Simulation summary

| Compound | System | Functional | Quadrupole coupling constant C<sub>Q</sub>(²⁷Al) [MHz] | Spin-up minus spin-down electron count in the atom's Voronoi cell [electrons] |
|---|---|---|---|---|
| w-AlN | N<sub>Al</sub> defect, charge -2, spin 1, about Cs symmetry, nucleus: Al with 4 N at 1.81 to 1.96 Å, 2.41 Å from the atom with the most spin | PBEsol on HSE06 geometries | -10.1 | 0.018 |